Simulation summary

With r²SCAN, we obtain for Ba2MnTaO6 (space group No. 225) a net spin moment of 0.4 μ_B/atom.

With BLYP+D3(BJ), we obtain for C6H6BFO2 (space group No. 14) (+2% (010) biaxial strain) a calculated bandgap of 3.9 eV.

Calculations on ZrSnPtS6 (space group No. 156) with HSE06+D3 yield an average volume per atom of 22 Å^3/atom.

With r²SCAN, we obtain for V3Co4Ge4 (space group No. 71) a heat of formation of -0.1 eV per atom.

Calculations on MgHgZn2Te4 (space group No. 160) with r²SCAN yield an electron effective mass m* of 0.09 m_0.

With MACE-MPA-0 (machine-learned potential), we obtain for Ag2FeSe2O6 (space group R-3m) (remark: not the ground state) an average volume per atom of 14 Å^3/atom.

With HSE, we obtain for ScBiO3 (space group No. 221) a calculated bandgap of 1.7 eV.

With GGA-PBEsol, we obtain for Li2MgSnS4 (space group No. 82) a mh* (harmonic average over directions) of 0.710 m_0.

With r²SCAN, we obtain for Zn3SeTe2 (space group No. 15) a mean Zn-site bond distance (CN = 6) of 2.838 Å.

As measured, HfO2 (amorphous) has a band gap of 5.7 eV (electron energy loss spectroscopy). With r²SCAN, we obtain for cotunnite HfO2 (space group No. 62) a calculated bandgap of 3.9 eV.

Calculations on L10 VRh (strained +3.38% in shear between [110] and [001]) with r2SCAN+SOC yield a calculated bandgap of 0.0 eV.

With HSE, we obtain for CaZn2O3 (space group No. 71) (pressurized to 5 GPa) a lattice parameter along the a axis of 3.116 Å, a length of lattice vector b of 4.195 Å, a c of 10.25 Å, a ρ of 5.422 g/cm3, an average distance from each atom to its closest neighbor of 2.047 Å and a min. O–1NN distance of 1.922 Å.